First-principles data

H2 adsorbed on Ru/Si-terminated CsCl-type RuSi(110) precovered with 14.4 Si per nm², 0.97 nm² cell; r2SCAN+rVV10//rev-vdW-DF2 (remark: the same calculation in rev-vdW-DF2 missed its lab check on clean surfaces); ΔE_ads (negative for stable adsorption): -0.05 eV
adsorbed SiH₂Cl₂ on the Co/Si-terminated (100) surface of CoSi at a cyclopentadienyl precoverage of 1.9 nm⁻², 1.56 nm² cell; RPBE//rev-vdW-DF2 (remark: the same calculation in rev-vdW-DF2 missed its lab check on clean surfaces); ΔE_ads (negative for stable adsorption): -0.76 eV
CH2CCHNH2 adsorbed on Al/Cu-terminated θ-CuAl2(101); r2SCAN+rVV10//rev-vdW-DF2 (remark: the same calculation in rev-vdW-DF2 missed its lab check); ΔE_ads (negative for stable adsorption): -2.65 eV; formation energy E_f with respect to gaseous CH₄, NH₃ and H₂: 3.35 eV
Mo(CO)₆ on pristine rutile-type SnO₂(110), coverage 0.78 per nm², intact; HSE06-D3//r2SCAN+rVV10 (remark: not checked against measurements; depends on the slab's thickness); binding energy to the surface (negative if bound): -1.16 eV